DFT results

Within r2SCAN meta-GGA, a Ge dangling bond (backed by two Si and one Ge) with added H near the interface of SiO2 on relaxed Si0.5Ge0.5(001) (in the Si0.5Ge0.5, 0.9 Å away from interface 1) (remark: one site in one model; a lower structure may be missing; the same calculation in HSE06 missed its lab check) is found to have a binding energy (positive if bound) relative to interstitial H 8.6 Å into the Si0.5Ge0.5 (Fermi level at the VBM of Si0.5Ge0.5) of 2.23 eV, a binding energy (positive if bound) relative to interstitial H 8.6 Å into the Si0.5Ge0.5 (Fermi level at mid-gap of Si0.5Ge0.5) of 2.08 eV and a binding energy (positive if bound) relative to interstitial H 8.6 Å into the Si0.5Ge0.5 (Fermi level at the CBM of Si0.5Ge0.5) of 1.48 eV.